First-principles data

orthorhombic Fr2Be3S4 (space group Ibam, orthorhombic); r²SCAN; volume 22.6 Å³ per atom
LaBiO2S (space group P21/m); r²SCAN; distance to the next valence band 0.13 eV
Zr3Cu4Sn2 (space group P-62m); r²SCAN; bulk modulus 126 GPa
Sc6PtAl5 (space group Cmmm); r²SCAN; plasma frequency 2.36 eV; rms Fermi velocity 2.76 ×10⁵ m/s; resistivity times mean free path 27.2 ×10⁻¹⁶ Ω m²; lowest plasma frequency 2.18 eV; highest plasma frequency 2.59 eV; resistivity times mean free path along best axis 23.5 ×10⁻¹⁶ Ω m²
tetragonal Ti3RuIr2 (space group P4/mmm, tetragonal); r²SCAN; interband ε2 (3 eV) 28; interband ε2 (5 eV) 15
monoclinic Ba2Mn(BO3)2 (space group C2/m, monoclinic); HSE; calculated band gap 5.23 eV
orthorhombic Ba2FeSe3 (space group Pnma, orthorhombic); r2SCAN+rVV10; electron mass (along b) 8.3 m_e; electron mass (along c) 22 m_e; electron mass (along a) 27 m_e
monoclinic C17H13NO2 (space group P21, monoclinic); r2SCAN+rVV10; calculated least direct gap 2.05 eV
monoclinic La6Ge2SbSe3 (space group C2/m, monoclinic); r2SCAN+rVV10; interband ε2 (3 eV) 8.2; interband ε2 (5 eV) 8.1
tetragonal YCuAs2 (space group P4/nmm, tetragonal); r²SCAN; formation energy -0.93 eV per atom
tetragonal HfPd2Al5 (space group I4/mmm, tetragonal); r²SCAN; formation energy -0.69 eV per atom
tetragonal La2Rh3PdSi4 (space group P-4m2, tetragonal); r²SCAN; volume 17.8 Å³ per atom